First-principles data

1. InH(NiPr2) + H⁻ channel of DEA to gaseous InH2(NiPr2): r2SCAN-D4//ωB97X-D3(BJ) (remark: not checked against measurements) thermodynamic threshold (T = 0 K) 2.21 eV
2. vacant O site at the 180° domain wall lying in the (010) plane of the polar o-phase (Pca2₁) of Hf0.5Zr0.5O2, with the tetragonal pattern reversed and the polar layers in register, which is locally Pbca, cations ordered in planes that alternate along c, at +1% biaxial strain across the polar axis, charge 0, defect at (0.25, 0.75, 0.25) of the non-polar parent's cell, 3-fold O site, one defect per 53 Å² of wall, wall moving with oxygen crossing the cation plane: LDA on r2SCAN+rVV10 geometries (remark: not checked against measurements) E_b (wall step through the defect, easier direction) 0.711 eV, harder-direction activation barrier for a domain-wall step across the defect 0.772 eV, overall migration barrier of the domain wall past the defect in the easier direction 0.813 eV, overall energy barrier for the domain wall to pass the defect, harder direction 0.831 eV, DW migration barrier, defect-free, same wall area 0.783 eV
3. gaseous Mg(vinyl)2, name: divinylmagnesium: CCSD(T)//ωB97X-D3(BJ) (remark: not checked against measurements) ionisation energy (vertical) 8.99 eV, first adiabatic ionization energy 8.51 eV, EA (adiabatic) 0.30 eV, vertical detachment energy of the anion 0.84 eV
4. the gas-phase dissociation WO2(NH2)2 → WO(NH2)2 + O: ωB97M-V//ωB97X-D3(BJ) (remark: not checked against measurements) ΔE_diss(0 K) 7.03 eV
5. an isolated pair of neutral P and V atoms, lowest electronic state found, classical scattering by the repulsive part of the potential, by centre-of-mass energy: scalar-relativistic ωB97M-V (remark: not checked against measurements) transport cross section at 100 eV 3.09 Å², transport cross section at 300 eV 1.86 Å², transport cross section at 1000 eV 0.857 Å², transport cross section at 3000 eV 0.382 Å²
6. rutile TiO2 with 1 Sn for Ti in 8 formula units, (101) film clamped to the lattice of IrO2, space group P-1, the ideal rutile cell's axes, single domain at 0 K and fixed strain: PBEsol (remark: the same calculation in r2SCAN+rVV10 missed its lab check; for one orientation of the dopants; undoped rutile TiO2 comes out much too soft) lowest principal static dielectric constant 153, middle eigenvalue of the static dielectric tensor 232, largest principal static dielectric constant 348
7. atomic Cl adsorbed on Al-terminated θ-CuAl2(001) precovered with 5.5 Cl per nm², slab cell with a surface area of 1.46 nm²: RPBE//rev-vdW-DF2 (remark: the same calculation in rev-vdW-DF2 missed its lab check on clean surfaces) ΔE_ads (negative for stable adsorption) -2.85 eV, change in E_ads with respect to the pristine surface (positive = less strongly bound) 0.73 eV
8. H-covered Si(001)-2×1, reaction SnCl2(g) + H* → SnHCl2* (insertion in a surface bond) at a surface Ge atom next to Ge, 2.36 nm² cell: RPBE//r2SCAN+rVV10 (remark: not checked against measurements) energy of adsorption of the unreacted species (exothermic taken as negative) 0.30 eV, reaction energy ΔE (separated reactants → product) 0.10 eV